At the rVV10 level, Sn4HfS4Se6 in P3m1 shows an average volume per atom of 25.5 Å3/atom. At the HSE06+D3 level, TeAsCl in P6₃mc (uniaxially strained by +2.4% along [11̄00], zero transverse strain) shows a lowest zone-centre optic mode frequency (negative when imaginary) of 18.14 cm^-1. At the DD-RSH-CAM level, cubic CaZrF₆ in Fm3̄m (+0.8% equibiaxial strain in (001)) shows a calculated Eg of 14.37 eV. At the DFT-LDA level, InP2O4Br in P4/mmm (remark: without LO-TO splitting) shows a maximum zone-center phonon frequency (no LO-TO splitting) of 594 cm^-1. At the HSE06 hybrid DFT level, Pb₃GeO₈ in P4̄m2 (remark: doubtful: it includes the strain energy of another functional's geometry) shows a ΔHf of -0.85 eV/atom. At the r2SCAN meta-GGA level, Ca2HgF6 in Immm shows an a-axis lattice constant of 3.866 angstrom, a lattice parameter b of 5.486 angstrom, a c-axis lattice parameter of 11.65 angstrom, a ρ of 5.308 g/cm3, an average nearest-neighbor distance of 2.362 angstrom and a minimum first-shell distance around F of 2.356 angstrom. According to HSE06 hybrid DFT, NaLuO₂ in R3m (at the lattice parameters of NaScO₂) has an average nearest-neighbor distance of 2.230 angstrom and an average Lu-site bond length (6 nearest neighbors) of 2.186 angstrom. At the HSE06 hybrid DFT level, Mg₃WN₃ in Cmcm shows an average volume per atom of 11.4 Å3/atom.